Computed values

At the DFT-r2SCAN level, As2 Cd1 Si1 (Pna21) shows a volume of 24.0 Å³/atom.
At the DFT-r2SCAN level, Ga2 In6 Ni9 Sn1 (P6/mmm) shows a volume of 16.4 Å³/atom.